zircon-type EuCrO4 (110), t_film = 5.2 Å by GGA-PBEsol -> average nearest-neighbor distance ⟨d_NN⟩ 1.772 angstrom, geometric slab thickness excluding atomic radii 4.545 angstrom, shortest interatomic distance 1.637 angstrom
CaY4Rh5 (space group P4/mmm), (110) surface, 9.6 Å film by r²SCAN -> average nearest-neighbor distance ⟨d_NN⟩ 2.822 angstrom, geometric slab thickness excluding atomic radii 7.517 angstrom, shortest interatomic distance 2.677 angstrom
SrNi2Ge (11-20) (space group R-3m, No. 166), t_film = 6.1 Å by r²SCAN -> average nearest-neighbor distance ⟨d_NN⟩ 2.481 angstrom, geometric slab thickness excluding atomic radii 4.529 angstrom, shortest interatomic distance 2.294 angstrom
AuGaTe2 (space group Ibam, No. 72), 2D sheet, number of layers: 1 by r2SCAN+D3(BJ) -> average nearest-neighbor distance ⟨d_NN⟩ 2.600 angstrom, height difference Δz between the highest and lowest atoms 3.034 angstrom, a 6.578 angstrom, cell length b 7.017 angstrom